DFT results

DD-r2SCANH gives C3H9ClSi in P21/m (at 8 GPa) a calculated band gap of 9.2 eV.
r²SCAN gives tetragonal IrCuZnGa in I-4m2, No. 119 ((001) plane strained biaxially by +2.4%, remaining dimensions unchanged) a calculated band gap of 0.0 eV.